Computed values

Compound  Space group  Case  Theory  Remark  Distance from the Zr atom to its nearest neighbour, O (charge +2) [Å]  Displacement of the Zr atom from the lattice site (charge +2) [Å]  Distance from the Zr atom to its nearest neighbour, O (charge 0) [Å]  Displacement of the Zr atom from the lattice site (charge 0) [Å]
zinc orthostannate  #91  Zr substituting for Sn (Zr_Sn)  DD-RSH-CAM  this charge state isn't settled  2.00  0.27  2.01  0.08